monoclinic HfO2, F_O-F_O pair, charge 0, on the O site with 3 Hf at 2.04 to 2.14 Å, atom: F with 3 Hf at 2.20 to 2.29 Å, 1 F at 2.27 Å and 5 O at 2.55 to 2.77 Å, part of the defect
functional: r²SCAN ΔSCF
remark: such values missed their lab check, which had only other elements
F 1s XPS chemical shift vs. F on the O site (q = +1): -1.39 eV
initial-state contribution to the F 1s core-level shift relative to substitutional F on the O site in charge state +1: -1.08 eV
final-state relaxation contribution to the F 1s BE shift (reference: F on the O sublattice at charge +1): -0.31 eV

hydroxylated α-Al2O3(0001), with 15.3 bridging OH per nm², F atom (bonded to Ti; one of 2 alike) of intact adsorbed TiF4, coverage 0.73 per nm²
functional: r²SCAN ΔSCF on r²SCAN+rVV10 geometries
remark: not checked against measurements
chemical shift ΔEb of the fluorine 1s binding energy relative to fluorine bonded to titanium in TiF4 vapour: -3.34 eV
ΔBE_initial(F 1s) vs. F bonded to Ti in TiF4(g): -2.12 eV
final-state term of ΔBE(F 1s) vs. gas-phase TiF4 (reference F bonded to Ti): -1.22 eV

amorphous SiO2 surface with Si-CH3 species at an areal density of 4.1 nm⁻², F atom (in BF2; bonded to B; one of 2 alike) of reacted BF3 (split into CH3BF2 (with CH3 from the slab, with no bond to the surface) and F (on Si)), coverage 0.69 per nm²
functional: r²SCAN ΔSCF on r²SCAN+rVV10 geometries
remark: not checked against measurements; one small patch, and a learned potential made the glass; other products may be lower
chemical shift ΔEb of the fluorine 1s binding energy relative to fluorine bonded to boron in BF3 vapour: -2.91 eV
ΔBE_initial(F 1s) vs. F bonded to B in BF3(g): -1.37 eV
final-state term of ΔBE(F 1s) vs. gas-phase BF3 (reference F bonded to B): -1.54 eV